Calculated properties

1. Nb1 S3 Se1 W1 (P3m1): MACE-MPA-0 (machine-learned potential) (remark: doubtful: it includes the strain energy of another functional's geometry) formation energy -0.81 eV/atom
2. Cd1 S3 Zn2 (P3m1): mBJ directionally averaged hole effective mass (harmonic mean) 0.796 mₑ
3. Al1 N4 Sc2 Y1 (Cm), +1.5% (100) biaxial strain: r2SCAN meta-GGA atomic volume 11.9 Å³ per atom
4. Cr1 N6 Nb4 Ta1 (P3m1), uniaxial strain ∥ [11-20]: +1.6%: vdW-DF-cx mean density of states in a window of roughly ±0.4 eV centred on EF 0.303 states/eV per atom, strain energy per atom 4.268 meV per atom, uniaxial stress (tension positive) 8.189 GPa
5. In2Ga3N2As3 (Imm2): DFT (PBE) lattice parameter along the a axis 3.880 angstrom, b lattice parameter 3.882 angstrom, length of lattice vector c 26.92 angstrom, theoretical density 5.665 g/cm³, nearest-neighbor distance averaged over all atoms 2.320 angstrom, minimum first-shell coordination distance d_min of As 2.436 angstrom
6. La2 Mg1 O4 (I4/mmm): DFT (PBE) computed lowest direct bandgap 2.640 eV
7. Ag1 Co4 Rh1 (P-6), +3% (10-10) biaxial strain: DFT (PBE) (remark: doubtful) strain energy per atom 20.27 meV per atom
8. As1 Mn2 Na2 Sb1 (P4mm), uniaxial strain ∥ [110]: +2.4%: DFT (PBEsol) mean strain normal to the load axis -0.513 %
9. Al1 C2 V1 (P3m1): DFT (PBEsol) computed energy band gap 0.00 eV
10. S3 Se5 Ti1 W3 (P3m1): PBE+D3(BJ) mean density of states in a window of roughly ±0.4 eV centred on EF 0.177 states/eV per atom
11. ordered TiSi0.5Ge0.5 (Pmmm), +1.2% (100) biaxial strain: DFT (PBE) atomic volume 15.7 Å³ per atom
12. ordered Sn0.5Ge0.5 (R-3m), -4.5% (11-20) biaxial strain: PET-OMat-S (machine-learned potential) strain energy per atom 33.45 meV per atom, mean biaxial stress (tension positive) -3.727 GPa
13. MnSnO4 (Cmmm): DFT (PBE) formation energy -1.60 eV/atom
14. NiMn (R-3m), +1.5% biaxial strain in the (0001) plane: MACE-MPA-0 (machine-learned potential) strain energy per atom 2.605 meV per atom, mean biaxial stress (tension positive) 2.317 GPa
15. PbSeO3, sheet: PBE0@PBE computed energy band gap 5.66 eV
16. Hf2 N4 Ru1 W1 (Pmmm): PET-OMat-S (machine-learned potential) formation energy -0.73 eV/atom